Simulation summary

## gas-phase dissociative electron attachment e⁻ + Ir(hfac)(cod) → Ir(cod)⁻ + hfac, cod: 1,5-cyclooctadiene, hfac: hexafluoroacetylacetonato
ωB97M-V//ωB97X-D3(BJ) results
remark: not checked against measurements
thermochemical threshold at 0 K: 5.08 eV